compound  space group  functional  ρ [g/cm3]  energy above the convex hull of competing phases [meV per atom]  cohesive energy of the solid [eV per atom]
La6O8(O2)  P-31m  DFT (r2SCAN)  6.31  83  6.65